Computed values

Within r2SCAN, tetragonal ThAsS (101) in P4/nmm, #129 (film thickness 3.6 Å) is found to have a mean nearest-neighbour (NN) spacing of 2.710 Å, a z_max − z_min of the slab's atomic positions of 2.809 Å and a separation of the closest pair of atoms of 2.533 Å.

hexagonal InGaO3 in P63/mmc was studied in AM05+U, where its theoretical widest band gap in the vicinity of the Fermi level equals 1.633 eV and its theoretical electronic gap between occupied and empty levels equals 1.633 eV. As measured, InGaO3 (β-Ga2O3 type, C2/m) has a band gap of 3.3 eV (approximate).

tetragonal Ga2InPtLa (100) in P4/nmm, #129 (film thickness 8.8 Å) was studied in HISS+SOC (remark: doubtful: it includes the strain energy of another functional's geometry), where its surface energy γ equals 1.15 J m-2.

tetragonal Ir5Ru (110) in P4/mmm, #123 (film thickness 7.6 Å) was studied in mBEEF, where its WF equals 5.65 eV.

monoclinic Ni5Pd2Pt2 in C2/m, #12 was studied in PBEsol, where its density of electronic states g(E) within roughly 0.2 eV on either side of the Fermi level equals 1.576 states/eV per atom, its electron spin polarization in an energy window around E_F equals -65.26 %, its Voigt–Reuss–Hill shear modulus equals 88.79 GPa, its aggregate Young's modulus Y (VRH) equals 236.0 GPa, its maximum atom-resolved spin moment equals 0.800 Bohr magnetons and its Poisson's ratio (Voigt–Reuss–Hill average) equals 0.329.

tetragonal Ti4HfN4 in I4/m, #87 was studied in HSE06, where its density of electronic states g(E) within roughly 0.4 eV on either side of the Fermi level equals 0.362 states/eV per atom.

Within r2SCAN, tin at the scandium position (Sn_Sc) in a sheet of scandium thiophosphate (ScPS4) (1 of 6 replaced) is found to have an energy of substitution of 4.97 eV.

Within PBEsol, zinc at the gallium position (Zn_Ga) (next to 1 In, 1 S and 2 Se) in a sheet of ordered In0.75Ga0.25Se0.75S0.25 (1 of 4 replaced) is found to have an E_vac − E_CBM of 5.56 eV.

Within LDA, scandium at the ruthenium position (Sc_Ru) in CsCl-type ruthenium monosilicide in Pm-3m, #221 (1 of 16 replaced) (remark: doubtful: it includes the strain energy of another functional's geometry) is found to have an energy of substitution of 1.93 eV.

Within HSE06, a neutral indium-site vacancy (V_In) in orthorhombic HfInCuSe4 in Imma, #74 (relative to the pure elements, supercell of 28 atoms) (remark: doubtful: it includes the strain energy of another functional's geometry) is found to have a defect formation energy of 4.23 eV.

Within MACE-MPA-0 (machine-learned potential), the (11-20) surface of LaFeSi2 in R-3m (5.9 Å film) is found to have a surface energy γ of 1.27 J m-2.

Within r2SCAN, VP4 in C2/c is found to have a density of electronic states g(E) within roughly 0.4 eV on either side of the Fermi level of 0.441 states/eV per atom.

Within PBEsol+SOC, tetragonal Al4CuCo2Ru (100) in I4/mmm, #139 (film thickness 3.9 Å) is found to have a WF of 4.81 eV.

Within PBEsol, monoclinic V2Zn2MgO8 in C2/m, #12 is found to have a total (electronic + ionic) dielectric constant of 11.8. In experiments on V2Zn2MgO8 (phase not stated), the static permittivity is 8.1 (ceramic, microwave frequency).

monoclinic SnRuCe (001) in C2/m, #12 (film thickness 4.8 Å) was studied in r2SCAN+SOC, where its WF equals 3.68 eV.

Within Hartree-Fock, Bi2O3 in Pbcn is found to have a theoretical widest band gap in the vicinity of the Fermi level of 9.279 eV and a theoretical electronic gap between occupied and empty levels of 9.279 eV. Experimentally, Bi2O3 (cubic) has a band gap of 2.9 eV (300 K, approximate).